Computed values

At the rev-vdW-DF2 level, subsurface fluorine occupying an interstitial position in Ru(10-11) (F coverage of 1.5 atoms/nm², most favorable site 2.15 to 4.3 Å beneath the surface) (remark: metastable, as a structure with a displaced host atom lies lower) shows a h_F above the clean-surface top atomic plane of -3.42 Å, a d_min(F–Ru) of 1.96 Å and a q_Bader(F) of -0.67 e.
At the PBE0-D3(BJ)//ωB97X-D3(BJ) level, the protonolysis reaction TaCl5(g) + CH3SH(g) → Ta(CH3S)Cl4(g) + HCl(g) (remark: the same calculation in ωB97M-V missed its lab check on transition metals' reaction enthalpies) shows a 298 K reaction enthalpy of 15.9 kJ mol⁻¹.
At the ωB97M-V//ωB97X-D3(BJ) level, the protonolysis reaction SiCl3F(g) + HF(g) → SiCl2F2(g) + HCl(g) shows a 298 K reaction enthalpy of -54.5 kJ mol⁻¹, a reaction Gibbs free energy (T = 100 °C, p = 1 bar) of -56.3 kJ mol⁻¹, a reaction Gibbs free energy (T = 200 °C, p = 1 bar) of -56.8 kJ mol⁻¹, a reaction Gibbs free energy (T = 300 °C, p = 1 bar) of -57.2 kJ mol⁻¹ and a reaction Gibbs free energy (T = 400 °C, p = 1 bar) of -57.5 kJ mol⁻¹.
At the RPBE//r²SCAN+rVV10 level, the reaction Hf* + 4 F* + SiH4(g) → Hf vacancy + HfHF3(g) + SiH3F(g) at a top Hf atom (originally bonded to 6 F; already out on the surface, 6.3 Å from its lattice site) on fluorinated monoclinic HfO2(-111), with 18.3 F per nm² (in a rebuilt form of the surface, 1.31 nm² cell) (remark: r2SCAN+rVV10 missed its lab check on which materials etch; the surface has many rebuilt forms, and lower ones may exist; the surface is metastable, as it has a lower form) shows an overall reaction energy per atom removed of 1.92 eV.
At the BEEF-vdW on rev-vdW-DF2 geometries level, an ordered monolayer of the carboxylic acid C5H10O2 (R-COOH → RCOO* + H*, R = butyl, H* on a surface anion) on bare ZnO(10-10) in the wurtzite structure (remark: this kind of calculation missed its lab check) shows a grafting density giving the lowest per-molecule energy (of 2.98, 3.98 and 4.47) of 2.98 molecules/nm².
According to r²SCAN+rVV10, the MoO2Cl2/anatase TiO2(001) adsorption system with a bare substrate (adsorbed without dissociation, 0.78/nm²) (remark: not checked against measurements; partly dissociated, with a bond stretched by over 18%; the real surface's reconstruction is left out; the surface is metastable, as it has a lower form; a bond of the surface opens) has an electronic adsorption energy ΔE_ads, exothermic negative of -3.67 eV.
According to RPBE//rev-vdW-DF2, the dissociation of adsorbed CH3CH(CH3)OH into adsorbed CH3CH(CH3)O and H on Cl-precovered Mo(110) (8.0 Cl atoms per nm²) (periodic surface cell of 1.12 square nanometres) (remark: any barrier to entering the layer is left out) has a saddle-point energy with respect to the gaseous reactant of 1.65 eV.
According to HSE06+D3(BJ)//r²SCAN+rVV10, a 6-atom Pd cluster on hydroxylated monoclinic HfO2(-111), with 2.3 terminal OH and 2.3 bridging OH per nm² (lowest form found, unreacted with the surface) (remark: the same calculation in r2SCAN+rVV10 missed its lab check) has an Eb/n relative to isolated adatoms (positive = attractive) of 0.19 eV, an average energy per atom needed to remove all atoms of the cluster from the surface to vacuum as free atoms of 2.36 eV and an E_4 + E_2 − EN (adsorbed clusters, N the total number of atoms) of 1.24 eV.
According to DFT-r2SCAN, niobium vacancy diffusion in NbSi2 (niobium silicide) (No. 180) (self-diffusion) (remark: not checked against measurements; an upper bound; activation energies built on it missed their lab check) has an energy barrier for migration parallel to [001] of 4.72 eV and an upper bound on the barrier to 3D long-range migration, Em of 5.02 eV.
According to r²SCAN+rVV10, a free-standing (110) film of 6 cation layers cut from tetragonal (P42/nmc) ZrO2 (indexed on a 3.6 × 3.6 × 5.2 Å cell, with 2 NH3 taken up on each face per 26 Å² cell) (remark: not checked against measurements; the bare film is only metastable; it may have no barrier to the lower form; only metastable) has an adsorption energy per NH3 relative to the bare film (negative if favorable) of -1.021 eV.
According to r²SCAN+rVV10//rev-vdW-DF2, the reaction Ir(MeCp)(cod)* → Ir(cyclo[CCH2CH2CHCHCH2CH2CH])(MeCp)* + H* on Ir(111) precovered with 3.7 N per nm² (1.61 nm² cell, cod: 1,5-cyclooctadiene) (remark: the same calculation in rev-vdW-DF2 missed its lab check on clean surfaces' barriers; any barrier to entering the layer is left out) has a saddle-point energy with respect to the gaseous reactant of -1.03 eV.
At the r²SCAN+rVV10 level, the band of the antisymmetric N-H stretch of weakly hydrogen-bonded NH2 bonded to Hf and Si (the higher in wavenumber of 2 such; one mode per cell) at the reacting site after the step N-H* + N-HfCl3* → (N)2HfCl2* + HCl (earlier: HfCl4 binds at N-H and loses Cl as HCl) on β-Si3N4(0001) with 6.0 NH2/nm² and 6.0 NH/nm² (slab model with a cell area of 1.5 nm²) (remark: such values missed their lab check in r2SCAN+rVV10; the product may have lower forms) shows a ν̃_harm of 3544 cm^-1 and a harmonic frequency of the deuterated isotopologue (D replacing H) of 2605 cm^-1.